DFT (r2SCAN) gives holes trapped by the film itself in a-Al3NO3 (site-to-site average) (remark: the same calculation in HSE06 failed its lab check in oxides; a learned potential made the glass) a trap level Et − Ev (2+/1+) of 0.22 eV, a trap level Et − Ev (1+/0) of 0.37 eV and a trap level Et − Ev (2+/0) of 0.30 eV.
DFT (r2SCAN) gives niobium incorporated on the yttrium site in a-Y2O3 (site-to-site average) (remark: the same calculation in HSE06 failed its lab check; a learned potential made the glass) a trap level Et − Ev (2+/1+) of 2.97 eV, a trap level Et − Ev (1+/0) of 3.55 eV, an acceptor ionization energy (0/1-) of 3.67 eV and a trap level Et − Ev (1+/1-) of 3.61 eV.
DFT (r2SCAN) predicts that cadmium incorporated on the aluminum site in a-Al2HfO5 (site-to-site average) (remark: the same calculation in HSE06 failed its lab check; a learned potential made the glass) has an acceptor ionization energy (0/1-) of 0.37 eV.
hybrid DFT (HSE06) predicts that a hydrogen interstitial in a-HfO2 (site-to-site average) (remark: this method failed its lab check; a learned potential made the glass) has a trap level Et − Ev (1+/1-) of 3.73 eV and a trap depth Ec − Et (1+/1-) of 1.91 eV.